Relaxed structures from a DFT study of interstitial H at the coherent interface of C54 TiSi2(001) with O-terminated α-quartz SiO2(0001)

They can include metastable forms and reference structures, such as a clean host or a free molecule. Learned potentials proposed many of the starting structures, and made any amorphous part.

A slab (HO36Si53Ti19), relaxed in r2SCAN with the first 18 atoms held:
109
Lattice="7.1153 4.1324 0 -7.1577 4.1324 0 0 0 37.04" pbc="T T F"
Si -4.676 4.954 15.169
Si 0.068 4.98 15.175
Si 4.831 4.99 15.181
O -5.15 3.595 15.866
O -0.385 3.609 15.864
O 4.371 3.619 15.863
O 2.377 1.972 16.343
O -2.396 1.996 16.363
O -0.05 6.122 16.351
Ti -0.74 3.095 17.642
Ti 4.021 3.1 17.641
Ti 1.616 7.224 17.646
Si -3.191 1.908 17.869
Si 1.578 1.91 17.852
Si -0.834 6.043 17.862
Si -0.539 0.388 18.054
Si -2.941 4.523 18.057
Si 1.821 4.516 18.051
O -0.458 1.626 6.485
O -2.864 5.766 6.49
O 1.909 5.77 6.486
O -0.681 2.887 7.468
O 4.078 2.895 7.475
O 1.688 7.029 7.472
Si -0.055 1.503 8.045
Si -2.457 5.64 8.049
Si 2.308 5.642 8.047
O 1.453 1.465 8.557
O -0.947 5.593 8.556
O 3.815 5.596 8.562
O -0.905 0.632 9.106
O -3.308 4.773 9.112
O 1.453 4.773 9.105
Si -4.786 4.984 9.725
Si -0.023 4.981 9.72
Si 4.736 4.978 9.725
O -5.322 3.572 10.292
O -0.554 3.565 10.284
O 4.198 3.567 10.294
O -2.348 1.848 10.997
O 2.395 1.857 10.996
O 0 5.983 10.993
Si -1.418 3.039 11.551
Si 3.329 3.042 11.557
Si 0.926 7.174 11.555
O 0.027 0.054 12.186
O -2.357 4.189 12.173
O 2.397 4.194 12.188
O -0.422 2.546 12.726
O 4.318 2.539 12.733
O 1.922 6.679 12.729
Si 0.103 1.162 13.361
Si -2.298 5.29 13.355
Si 2.457 5.301 13.365
O 1.61 1.321 13.904
O -0.797 5.472 13.904
O 3.959 5.485 13.915
O -3.164 4.828 14.639
O 1.583 4.858 14.648
O -0.771 0.734 14.65
Ti -4.344 5.247 20.008
Ti 0.416 5.244 20.005
Ti 5.174 5.245 20.007
Si -4.338 2.511 20.06
Si 0.426 2.509 20.058
Si -1.958 3.821 20.085
Si 2.795 3.818 20.088
Si -1.978 6.642 20.058
Si 0.395 7.95 20.087
Ti 0.439 1.109 22.203
Si -1.919 2.492 22.19
Si 2.841 2.495 22.208
Si -4.376 3.854 22.18
Si 0.393 3.851 22.181
Si 5.145 3.851 22.175
Ti -1.968 5.243 22.203
Ti 2.79 5.244 22.203
Si 0.449 6.62 22.198
Si -0.794 1.783 24.306
Ti -3.153 3.178 24.313
Ti 1.607 3.174 24.345
Si -5.496 4.571 24.34
Si -0.735 4.58 24.317
Si 4.014 4.564 24.317
Si -3.197 5.907 24.333
Si 1.559 5.906 24.345
Ti -0.786 7.299 24.32
Si -0.755 0.443 26.412
Ti -0.784 3.185 26.427
Si 3.947 5.902 26.429
Si 1.606 1.782 26.507
Ti 3.981 3.173 26.459
Si -3.141 4.56 26.48
Si 1.646 4.577 26.529
Si -0.816 5.903 26.477
Ti 1.604 7.298 26.482
Si 0.325 2.488 28.524
Si 0.202 7.915 28.536
Ti -1.901 1.112 28.614
Si -4.183 2.453 28.649
Si -2.059 3.852 28.552
Si 2.885 3.989 28.623
Si -1.948 6.543 28.563
Ti -4.41 5.214 28.689
Ti 0.414 5.237 28.727
Si 1.572 3.206 30.362
Si 1.551 7.322 30.394
H -1.622 1.1 30.495
Ti 0.22 1.095 30.59
